First-principles data

Crystal & Case & Functional & Remark & Reactive chemisorption energy, gas-phase reference (negative = exothermic) [eV] \\
\hline
InMe3 adsorbed on Si(100)-(2×1), with one Cl on each dimer atom & coverage 0.85 per nm², reacted: split into InC2H6Cl (with Cl from the surface, unbound) and CH3 (on Si), 1 In-C bond opened & HSE06-D3//r2SCAN+rVV10 & not checked against measurements; other products may be lower & -1.43 \\
B$_2$H$_6$ on a distorted clean cubic TaN(100) surface & coverage 0.65 per nm², reacted: 1 of its B on 1 N and 1 Ta, 2 of its H on 1 Ta, 1 of its B on 1 Ta, rearranged, and in the adsorbate 1 B-H bond opened & RPBE & the same calculation in r2SCAN+rVV10 missed its lab check; the thin slab distorts; the surface is metastable, as it has a lower form; other products may be lower & -0.93 \\
B$_2$H$_6$ adsorbed on amorphous Si$_3$N$_4$ (NH$_2$: 4.3 nm⁻², NH: 4.3 nm⁻²) & coverage 0.86 per nm², reacted: 1 of its B on 1 N, rearranged, and in the adsorbate 1 B-H bond opened & RPBE-D3//r2SCAN+rVV10 & not checked against measurements; one small patch, and a learned potential made the glass; the surface is metastable, as it has a lower form; other products may be lower & -0.98 \\
MoO$_2$Cl$_2$ on pristine cubic (bixbyite) Y$_2$O$_3$(111) & coverage 0.52 per nm², reacted: split into MoO2Cl (on O and Y) and Cl (on Y), 1 Mo-Cl bond opened & HSE06-D3//r2SCAN+rVV10 & not checked against measurements; other products may be lower & -4.48 \\
Hf(NEtMe)4 adsorbed on amorphous SiO2 with 4.1 OH per nm² & coverage 0.69 per nm², reacted: HfC12H33N4 (with H from the surface, on O) & r2SCAN+rVV10 & this method missed its lab check; one small patch, and a learned potential made the glass; the surface is metastable, as it has a lower form; other products may be lower & -2.69 \\
SiH3(NiPr2) adsorbed on fluorinated β-Ga2O3(010), with 2.9 terminal F and 8.7 bridging F per nm² & coverage 0.73 per nm², reacted: split into SiC6H16N (on F) and H (on Ga), 1 Si-H bond opened & ωB97M-V//r2SCAN+rVV10 & not checked against measurements; the surface is metastable, as it has a lower form; other products may be lower & -2.13 \\
CF adsorbed on the clean α-Al$_2$O$_3$(0001) surface & coverage 0.73 per nm², reacted: split into C (on Al and O) and F (on Al), 1 C-F bond opened & ωB97M-V//r2SCAN+rVV10 & not checked against measurements; other products may be lower & -2.60 \\
HBr on GaN(0001) where each top Ga atom carries either OH (three in four) or H$_2$O (one in four) & coverage 0.95 per nm², reacted: split into Br (unbound) and H (on O), 1 Br-H bond opened & r2SCAN+rVV10 & not checked against measurements; the slab has an unscreened polarization field; the surface is metastable, as it has a lower form; other products may be lower & -1.08 \\
CF on fluorinated monoclinic HfO$_2$($\bar{1}$11) with 18.3 F/nm² & coverage 0.76 per nm², reacted: CF2 (with F from the surface, on Hf) & r2SCAN+rVV10 & not checked against measurements; the surface is metastable, as it has a lower form; other products may be lower & -1.27 \\
PH$_3$/RuAl(110), clean surface & coverage 1.00 per nm², reacted: split into PH (on Ru) and 2 × H (on Ru), 2 P-H bonds opened & r2SCAN+rVV10 & this method missed its lab check; other products may be lower & -3.61 \\
SiMe3Cl adsorbed on hydroxylated wurtzite ZnO(10-10), with 3.0 terminal OH, 3.0 bridging OH and 3.0 H2O per nm² & coverage 0.75 per nm², reacted: split into SiC3H10O (with OH from the surface, unbound) and Cl (on Zn), 1 Si-Cl bond opened & ωB97M-V//r2SCAN+rVV10 & not checked against measurements; other products may be lower & -1.40 \\
atomic N adsorbed on hydroxylated rutile SnO2(110), with 4.7 terminal OH and 4.7 bridging OH per nm² & coverage 0.78 per nm², reacted: NO (with O from the surface, on Sn) & RPBE-D3//r2SCAN+rVV10 & not checked against measurements; depends on the slab's thickness; other products may be lower & -1.94 \\
ZrCp(NMe2)3 adsorbed on hydroxylated anatase TiO2(001), with 4.7 terminal OH per nm² & coverage 0.78 per nm², reacted: ZrC11H24N3 (with H from the surface, on O) & HSE06-D3//r2SCAN+rVV10 & not checked against measurements; the real surface's reconstruction is left out; other products may be lower & -2.20 \\
adsorbed HCl on bare Ru(0001) & coverage 0.99 per nm², reacted: split into Cl (on Ru) and H (on Ru), 1 Cl-H bond opened & vdW-DF2 & the same calculation in r2SCAN+rVV10 missed its lab check; other products may be lower & -1.78 \\
SiMe3Cl adsorbed on Mo(110), with half a layer of O in threefold hollows (2×1) & coverage 0.89 per nm², reacted: split into SiC3H9 (on O) and Cl (on Mo), 1 Si-Cl bond opened & r2SCAN+rVV10 & not checked against measurements; other products may be lower & -2.05 \\
GaEt3 adsorbed on bare NiSi(010), in the setting Pnma, whose b is the shortest axis & coverage 0.89 per nm², reacted: split into GaC2H5 (on Ni) and 2 × C2H5 (on Si), 2 Ga-C bonds opened & vdW-DF2 & not checked against measurements; the thin slab distorts; the surface is metastable, as it has a lower form; other products may be lower & -2.25 \\